{"formula": "amorphous oxide of Ga and Zn in the atomic ratio 1:1", "case": "H atom (neighbours Ga at 1.66 Å (which has 3 O), Zn at 1.71 Å (2 O); nearest O at 2.83 and 2.92 Å) at an O vacancy holding one H (charge +1; as H on metal; the missing O was bonded to 2 Ga and 1 Zn; nearest metals Ga at 1.8 Å, Zn at 2.0 Å, Ga at 2.8 Å, Ga at 3.5 Å and Ga at 3.6 Å)", "xc": "LAK on r2SCAN geometries", "remark": "such values missed their lab check, which had only other elements; a learned potential made the glass", "NQCC C_Q for ²H [MHz]": 0.086, "quadrupolar asymmetry": 0.17}
{"formula": "amorphous oxide with a metal composition of In:Ga:Zn = 1:3:6", "case": "H atom (neighbours Ga at 1.62 Å (which has 3 O), Zn at 1.72 Å (3 O); nearest O at 2.64 and 2.65 Å) at an O vacancy holding two H (charge +2; as one H on metal and a hydroxyl; the missing O was bonded to 1 Ga and 3 Zn; nearest metals Ga at 1.6 Å, Zn at 2.1 Å, Zn at 2.1 Å, Zn at 2.6 Å and In at 3.4 Å)", "xc": "LAK on r2SCAN geometries", "remark": "such values missed their lab check, which had only other elements; a learned potential made the glass", "NQCC C_Q for ²H [MHz]": 0.073, "quadrupolar asymmetry": 0.37}
{"formula": "amorphous oxide with a metal composition of In:Ga:Zn = 2:1:1", "case": "H atom (neighbours Ga at 1.63 Å (which has 3 O), In at 2.14 Å (5 O); nearest O at 2.59 and 2.60 Å) at an O vacancy holding one H (charge +1; as H on metal; the missing O was bonded to 1 In and 2 Ga; nearest metals Ga at 1.7 Å, Ga at 2.2 Å, In at 2.3 Å, In at 3.0 Å and Zn at 3.4 Å)", "xc": "r2SCAN meta-GGA", "remark": "such values missed their lab check, which had only other elements; a learned potential made the glass", "NQCC C_Q for ²H [MHz]": 0.073, "quadrupolar asymmetry": 0.17}
{"formula": "amorphous In-Ga-Zn oxide (In:Ga:Zn = 1:1:4)", "case": "H atom (of a hydroxyl; nearest O at 0.964 and 2.78 Å; its O has Zn at 2.04 Å (which has 4 O), Zn at 2.16 Å (6 O), Zn at 2.19 Å (4 O)) at interstitial H (charge -1; as a hydroxyl; nearest metals Zn at 2.5 Å, Zn at 2.7 Å, Zn at 2.8 Å, Zn at 2.8 Å and Ga at 3.0 Å)", "xc": "LAK on r2SCAN geometries", "remark": "such values missed their lab check, which had only other elements; a learned potential made the glass; metals trap two of the electrons, and in HSE06 such forms are almost never as stable as charge +1", "NQCC C_Q for ²H [MHz]": 0.313, "quadrupolar asymmetry": 0.03}
{"formula": "amorphous oxide with a metal composition of In:Ga:Zn = 1:1:2", "case": "H atom (of a hydroxyl; nearest O at 0.966 and 2.97 Å; its O has Zn at 2.04 Å (which has 4 O), Zn at 2.07 Å (4 O), In at 2.36 Å (5 O)) at an O vacancy holding two H (charge +2; as one H on metal and a hydroxyl; the missing O was bonded to 1 In, 1 Ga and 2 Zn; nearest metals Zn at 2.0 Å, Zn at 2.0 Å, In at 2.2 Å, Ga at 2.4 Å and Zn at 3.4 Å)", "xc": "LAK on r2SCAN geometries", "remark": "such values missed their lab check, which had only other elements; a learned potential made the glass", "NQCC C_Q for ²H [MHz]": 0.308, "quadrupolar asymmetry": 0.01}
{"formula": "amorphous In-Zn oxide (In:Zn = 1:3)", "case": "H atom (neighbours Zn at 1.59 Å (which has 3 O), Zn at 1.88 Å (4 O); nearest O at 2.40 and 2.59 Å) at an O vacancy with one H 3.9 Å away (charge -1; as H on metal; the missing O was bonded to 1 In and 3 Zn; the metals nearest to the vacant site are Zn at 1.5 Å, Zn at 1.7 Å, Zn at 1.8 Å, Zn at 2.6 Å and Zn at 2.9 Å)", "xc": "r2SCAN meta-GGA", "remark": "such values missed their lab check, which had only other elements; a learned potential made the glass; metals trap two of the electrons, and in HSE06 such forms are almost never as stable as charge +1", "NQCC C_Q for ²H [MHz]": 0.078, "quadrupolar asymmetry": 0.06}
{"formula": "amorphous oxide with a metal composition of In:Ga:Zn = 1:4:1", "case": "H atom (of a hydroxyl; nearest O at 0.969 and 1.97 Å; its O has Ga at 1.94 Å (which has 5 O), Ga at 1.95 Å (5 O)) at interstitial H (charge +1; as a hydroxyl; nearest metals Ga at 2.5 Å, Ga at 2.6 Å, Ga at 2.6 Å, Ga at 3.1 Å and Ga at 3.2 Å)", "xc": "r2SCAN meta-GGA", "remark": "such values missed their lab check, which had only other elements; a learned potential made the glass", "NQCC C_Q for ²H [MHz]": 0.280, "quadrupolar asymmetry": 0.03}
{"formula": "amorphous oxide of Ga and Zn in the atomic ratio 2:1", "case": "H atom (neighbours Ga at 1.63 Å (which has 4 O), Zn at 1.75 Å (3 O); nearest O at 2.62 and 2.68 Å) at an O vacancy holding one H (charge -1; as H on metal; the missing O was bonded to 2 Ga and 1 Zn; nearest metals Ga at 1.6 Å, Zn at 1.8 Å, Ga at 3.1 Å, Zn at 3.4 Å and Ga at 3.5 Å)", "xc": "r2SCAN meta-GGA", "remark": "such values missed their lab check, which had only other elements; a learned potential made the glass; metals trap two of the electrons", "NQCC C_Q for ²H [MHz]": 0.077, "quadrupolar asymmetry": 0.25}
{"formula": "amorphous oxide of In and Ga in the atomic ratio 1:2", "case": "H atom (neighbours Ga at 1.51 Å (which has 3 O); nearest O at 2.56 and 2.58 Å) at an O vacancy holding one H (charge -1; as H on metal; the missing O was bonded to 1 In and 2 Ga; nearest metals Ga at 1.7 Å, Ga at 1.9 Å, In at 2.2 Å, In at 3.2 Å and Ga at 3.5 Å)", "xc": "r2SCAN meta-GGA", "remark": "such values missed their lab check, which had only other elements; a learned potential made the glass; the structure isn't a minimum in HSE06; metals trap two of the electrons, and in HSE06 such forms are almost never as stable as charge +1", "NQCC C_Q for ²H [MHz]": 0.087, "quadrupolar asymmetry": 0.04}
{"formula": "amorphous oxide of Ga and Zn in the atomic ratio 5:1", "case": "H atom (neighbours Ga at 1.54 Å (which has 4 O); nearest O at 2.40 and 2.72 Å) at an O vacancy holding one H (charge -1; as H on metal; the missing O was bonded to 3 Ga; nearest metals Ga at 1.6 Å, Ga at 1.7 Å, Ga at 2.1 Å, Ga at 3.2 Å and Ga at 3.6 Å)", "xc": "LAK on r2SCAN geometries", "remark": "such values missed their lab check, which had only other elements; a learned potential made the glass; metals trap two of the electrons", "NQCC C_Q for ²H [MHz]": 0.082, "quadrupolar asymmetry": 0.08}
{"formula": "amorphous oxide with a metal composition of In:Ga:Zn = 3:1:1", "case": "H atom (neighbours Zn at 1.61 Å (which has 3 O), In at 2.03 Å (3 O); nearest O at 2.44 and 2.50 Å) at an O vacancy with one H 2.7 Å away (charge -1; as H on metal; the missing O was bonded to 2 In and 1 Ga; the metals nearest to the vacant site are In at 1.5 Å, Ga at 1.7 Å, In at 2.9 Å, Zn at 3.2 Å and In at 3.3 Å)", "xc": "r2SCAN meta-GGA", "remark": "such values missed their lab check, which had only other elements; a learned potential made the glass; metals trap two of the electrons, and in HSE06 such forms are almost never as stable as charge +1; includes a lasting rearrangement of the glass", "NQCC C_Q for ²H [MHz]": 0.054, "quadrupolar asymmetry": 0.36}
{"formula": "amorphous oxide of In and Zn in the atomic ratio 2:1", "case": "H atom (of a hydroxyl; nearest O at 0.983 and 1.97 Å; its O has In at 2.25 Å (which has 6 O), In at 2.29 Å (6 O), In at 2.30 Å (6 O)) at interstitial H (charge +1; as a hydroxyl; nearest metals Zn at 2.4 Å, In at 2.5 Å, In at 2.6 Å, In at 2.7 Å and Zn at 2.8 Å)", "xc": "HSE06 on r2SCAN geometries", "remark": "such values missed their lab check, which had only other elements; a learned potential made the glass", "NQCC C_Q for ²H [MHz]": 0.244, "quadrupolar asymmetry": 0.08}